At the DFT (PBEsol) level, a neutral Al vacancy (site 1 of 2) in Al2TaNbO8 [Cm] (36-atom cell, from the pure elements) shows a formation energy of 13.1 eV.
At the r²SCAN+rVV10 level, CoNiGeSi [P2_1] shows a density of states within about 0.2 eV of the Fermi level of 0.442 states/eV per atom.
At the DFT (PBEsol) level, a (11-20)-oriented Li2AuAlAs2 surface [R3m] (8.5 Å slab) shows a surface energy of 0.4 J/m².
According to DFT-LDA, fcc lanthanum(III) hydride (remark: doubtful) has a density of states within about 0.2 eV of the Fermi level of 0.040 states/eV per atom.
According to HSE06 hybrid DFT, the neutral titanium vacancy (V_Ti) in a sheet of HfTiTe4 (simulation box of 36 atoms) has a calculated gap between filled and empty levels of 0.000 eV.
According to DFT-LDA, a (11-20)-oriented NbVC surface [P3m1] (7.5 Å slab) (remark: doubtful: it includes the strain energy of another functional's geometry) has a surface energy of 3.4 J/m².
Measurements on GaAs (F-43m) find an ionisation energy of 5.5 eV (sum of gap and electron affinity). According to DFT (PBE), the (10-10) surface of wurtzite GaAs [P63mc] (6.9 Å film) has an ionization potential of 4.9 eV.
According to PBE+D3(BJ), arsenic(V) fluoride [I4/m] (remark: doubtful) has a lattice constant a of 6.670 Å.